DFT results

(110) tetragonal AlYSi surface [I41md], 7.2 Å thick film / r2SCAN meta-GGA / average nearest-neighbor distance ⟨d_NN⟩: 2.608 Å / geometric slab thickness excluding atomic radii: 5.769 Å / shortest interatomic contact: 2.386 Å
(100) tetragonal GaBa surface [I4/mmm], 14.6 Å thick film / r2SCAN meta-GGA / average nearest-neighbor distance ⟨d_NN⟩: 2.995 Å / geometric slab thickness excluding atomic radii: 13.38 Å / shortest interatomic contact: 2.422 Å
(10-11) hexagonal Rh3W surface [P63/mmc], 15.9 Å thick film / r2SCAN meta-GGA / average nearest-neighbor distance ⟨d_NN⟩: 2.609 Å / geometric slab thickness excluding atomic radii: 15.28 Å / shortest interatomic contact: 2.448 Å
(101) tetragonal CoTa4Si surface [P4/mcc], 7.7 Å thick film / r2SCAN meta-GGA / average nearest-neighbor distance ⟨d_NN⟩: 2.505 Å / geometric slab thickness excluding atomic radii: 6.216 Å / shortest interatomic contact: 2.360 Å
(100) tetragonal IrRb4O4 surface [I4/m], 16.3 Å thick film / HSE06 hybrid DFT (remark: not the ground state) / average nearest-neighbor distance ⟨d_NN⟩: 2.274 Å / geometric slab thickness excluding atomic radii: 16.31 Å / shortest interatomic contact: 1.893 Å
(010) orthorhombic TaYN2O surface [Pmc21], 18.4 Å thick film / HSE06 hybrid DFT / average nearest-neighbor distance ⟨d_NN⟩: 2.021 Å / geometric slab thickness excluding atomic radii: 16.78 Å / shortest interatomic contact: 1.886 Å
TiW [Cmme], (110) surface, 5.1 Å film / r2SCAN meta-GGA / average nearest-neighbor distance ⟨d_NN⟩: 2.585 Å / geometric slab thickness excluding atomic radii: 3.756 Å / shortest interatomic contact: 2.483 Å
(110) tetragonal Pd4ZrCa3 surface [P4/mmm], 4.8 Å thick film / r2SCAN meta-GGA / average nearest-neighbor distance ⟨d_NN⟩: 2.742 Å / geometric slab thickness excluding atomic radii: 2.918 Å / shortest interatomic contact: 2.576 Å
(100) tetragonal VCs2Cl4Br2 surface [I4/mmm], 11.0 Å thick film / r2SCAN meta-GGA / average nearest-neighbor distance ⟨d_NN⟩: 2.639 Å / geometric slab thickness excluding atomic radii: 10.73 Å / shortest interatomic contact: 2.272 Å
(010) orthorhombic InNi4Sb surface [Cmcm], 8.7 Å thick film / r2SCAN meta-GGA / average nearest-neighbor distance ⟨d_NN⟩: 2.489 Å / geometric slab thickness excluding atomic radii: 7.743 Å / shortest interatomic contact: 2.393 Å
CsRbOsO4 [I-4], (100) surface, 13.2 Å film / HSE06 hybrid DFT / average nearest-neighbor distance ⟨d_NN⟩: 2.068 Å / geometric slab thickness excluding atomic radii: 11.91 Å / shortest interatomic contact: 1.748 Å
tetragonal ZrTiO4 (zirconium titanate) [P-421m], (100) surface plane, 4.7 Å thick film / DFT (PBEsol) / average nearest-neighbor distance ⟨d_NN⟩: 1.857 Å / geometric slab thickness excluding atomic radii: 4.263 Å / shortest interatomic contact: 1.806 Å
(11-20) rhombohedral Ni2Co4Fe surface [R3m], 4.9 Å thick film / DFT (PBEsol) / average nearest-neighbor distance ⟨d_NN⟩: 2.357 Å / geometric slab thickness excluding atomic radii: 3.771 Å / shortest interatomic contact: 2.344 Å
(001) orthorhombic RhTaSi surface [Pnma], 10.9 Å thick film / r2SCAN meta-GGA / average nearest-neighbor distance ⟨d_NN⟩: 2.473 Å / geometric slab thickness excluding atomic radii: 9.353 Å / shortest interatomic contact: 2.361 Å
(010) orthorhombic europium(III) fluoride surface, 10.5 Å thick film / DFT (PBEsol) / average nearest-neighbor distance ⟨d_NN⟩: 2.312 Å / geometric slab thickness excluding atomic radii: 9.553 Å / shortest interatomic contact: 2.269 Å
(101) tetragonal In3HfSc2 surface [P4/mmm], 12.2 Å thick film / r2SCAN meta-GGA / average nearest-neighbor distance ⟨d_NN⟩: 3.055 Å / geometric slab thickness excluding atomic radii: 11.17 Å / shortest interatomic contact: 2.993 Å
(10-10) hexagonal Ga2RuY6 surface [P-62m], 20.0 Å thick film / r2SCAN meta-GGA / average nearest-neighbor distance ⟨d_NN⟩: 2.985 Å / geometric slab thickness excluding atomic radii: 18.72 Å / shortest interatomic contact: 2.870 Å
Y4Ru3Ni [I4/mmm], (100) surface, 11.9 Å film / r2SCAN meta-GGA / average nearest-neighbor distance ⟨d_NN⟩: 2.837 Å / geometric slab thickness excluding atomic radii: 9.706 Å / shortest interatomic contact: 2.720 Å
CuGa2AsTe2, (100) film, about 10 Å thick (on the ordered crystal's own axes), with Sb for the outermost As / DFT (PBEsol) / average nearest-neighbor distance ⟨d_NN⟩: 2.505 Å / thickness t measured between outermost atomic centres: 9.019 Å / minimum distance d_min from a substitution site to any atom in the rest of the slab: 2.577 Å
(101) tetragonal Zn4Au5Ge surface [P4/mmm], 12.5 Å thick film / DFT (PBEsol) / average nearest-neighbor distance ⟨d_NN⟩: 2.634 Å / geometric slab thickness excluding atomic radii: 11.56 Å / shortest interatomic contact: 2.542 Å
(100) monoclinic Sn2Zn2Sr surface [P21/m], 9.4 Å thick film / r2SCAN meta-GGA / average nearest-neighbor distance ⟨d_NN⟩: 2.843 Å / geometric slab thickness excluding atomic radii: 7.386 Å / shortest interatomic contact: 2.638 Å
(101) tetragonal Al2CuIrRu2 surface [P4/mmm], 8.4 Å thick film / r2SCAN meta-GGA / average nearest-neighbor distance ⟨d_NN⟩: 2.485 Å / geometric slab thickness excluding atomic radii: 7.104 Å / shortest interatomic contact: 2.421 Å
(010) monoclinic Sc4SbBi3 surface [P2/c], 8.3 Å thick film / r2SCAN meta-GGA / average nearest-neighbor distance ⟨d_NN⟩: 2.915 Å / geometric slab thickness excluding atomic radii: 6.826 Å / shortest interatomic contact: 2.823 Å
TiW6 [R-3], (11-20) surface, 5.9 Å film / r2SCAN meta-GGA / average nearest-neighbor distance ⟨d_NN⟩: 2.576 Å / geometric slab thickness excluding atomic radii: 4.773 Å / shortest interatomic contact: 2.554 Å